{"compound": "surface reaction HCl(ads) → Cl(ads) + H(ads) on Mo(321)", "method": "RPBE//rev-vdW-DF2", "remark": "no saddle, as the path falls straight to the products; the top lies below the separated reactants or products", "barrier along the proposed path, relative to the adsorbed reactant [eV]": -0.01, "energy of the highest point on the proposed path relative to the gas-phase reactant [eV]": 0.02}